DFT results

ordered Ge1.5Si1.5C (space group Pmm2), +1.2% equibiaxial strain in (001)
functional: GFN1-xTB (tight binding)
average DOS within approximately ±0.4 eV of the Fermi level: 0.152 states/eV per atom